Simulation summary

DFT (LDA) predicts that O3ScY (R3c, no. 161) has a formation energy of -3.9 eV/atom. SevenNet-0 (machine-learned potential) gives Co5Cu3Fe2 (P3m1, no. 156) a formation energy of 0.1 eV/atom.